RPBE predicts that a (201)-oriented surface of Hf3Ca2O8 in P-1 has an adsorption energy of H2O by RPBE of -0.75 eV.